First-principles data

aminated monoclinic HfO2(001), with 3.8 bridging NH2 and 3.8 bridging OH per nm², Mo atom (bonded to 2 O and 2 Cl, and to O of the surface) of intact adsorbed MoO2Cl2, coverage 0.95 per nm² by PBEsol ΔSCF on r2SCAN+rVV10 geometries (remark: not checked against measurements; the surface is metastable, as it has a lower form; less sure, as electrons probably drifted into a level that the hole pulls down; less sure for a transition metal in a compound) -> Mo 3d5/2 binding energy shift with respect to Mo bound to 2 O and 2 Cl atoms in gaseous MoO2Cl2 -2.80 eV